Calculated properties

| Crystal | Space group | System | Method | Remark | Formation energy [eV] |
|---|---|---|---|---|---|
| Si2GeO6 | C2 | Si_Ge^{0}, 36-atom supercell, referenced to the pure elements | revPBE | doubtful: it includes the strain energy of another functional's geometry | -3.38 |
| BaSrCd4P4 | C2/m | neutral Ba interstitial, 30-atom cell, from the pure elements | PBE+D3(BJ) | doubtful: it includes the strain energy of another functional's geometry | 0.67 |
| WSeTe | P-3m1 | Se_W^{0}, 24-atom supercell, referenced to the pure elements | DFT (LDA) | doubtful: it includes the strain energy of another functional's geometry | 3.24 |
| In2GaAlO6 | P-6m2 | H_i^{0}, 30-atom supercell, referenced to the pure elements | SevenNet-0 (machine-learned potential) | - | 0.88 |
| Co4GeSi3 | R3 | N_i^{0}, 32-atom supercell, referenced to the pure elements | DFT-PBE | doubtful: it includes the strain energy of another functional's geometry | 2.92 |
| CdHg3Te4 | P-43m | V_Te^{0}, 32-atom supercell, referenced to the pure elements | DFT-r2SCAN | doubtful | 2.22 |
| TiSiC2 | P3m1 | V_Ti^{0} (site 1 of 3), 36-atom supercell, referenced to the pure elements | MACE-MPA-0 (machine-learned potential) | - | 6.13 |
| HfTa2C3 | Immm | neutral Hf vacancy, 30-atom cell, from the pure elements | DFT (LDA) | - | 6.06 |